Calculations on K$_2$PdSe$_2$ (space group Immm) with r2SCAN+rVV10 shifted to the HSE06 gap yield a theoretical optical absorption onset relative to E$_g$ of 0.78 eV, an absorption threshold for vertical transitions at α = 10 μm⁻¹ of 2.65 eV, a direct absorption coefficient at 589 nm of 0.00 per μm and an ideal PCE at 0.5 μm absorber thickness (direct transitions only) of 8.2 %.